First-principles data

ZnSe (space group R3m) | PBEsol (remark: doubtful) | static dielectric constant: 10.1; vs measured: ZnSe (zincblende, F-43m): static permittivity 9.2
ZnAlGaSe3Te (space group P1) | PBEsol | orientationally averaged effective hole mass (harmonic average): 0.286 m₀ | modulus of rigidity (Hill average): 23.85 GPa | Young's modulus E in the Hill approximation: 59.68 GPa | highest zone-center phonon frequency of the computed cell: 353.9 cm-1 | energy relative to the composition-weighted average of ZnAl2Se3Te and ZnGa2Se3Te in their P1 forms: 1.460 meV atom⁻¹ | ν_VRH: 0.251
TiRu (space group Cmmm) | HSE06 | computed band gap Eg: 0.00 eV; vs measured: TiRu (B2, Pm-3m): band gap 0 eV (a metal, no gap)
Ba5MgS6 (space group C2/m) | HSE06 | computed band gap Eg: 3.15 eV
Y2ScInN4 (space group Pmm2) | r2SCAN | electron band mass: 0.32 m₀
Cu6In2N (space group Fm-3m) | PBEsol | cell volume per atom: 13.0 Å³ per atom
NbMo (space group Imma) | LDA | bulk modulus B0: 241 GPa
Zr4Cr (space group R-3m) | HSE06 | elastic tensor component C33: 208.5 GPa | elastic tensor component C44: 49.97 GPa | ν_VRH: 0.306 | longitudinal wave speed cL in a polycrystal: 5.087 km/s | transverse wave speed cT in a polycrystalline solid: 2.690 km/s | Debye characteristic temperature from elastic data: 327.0 K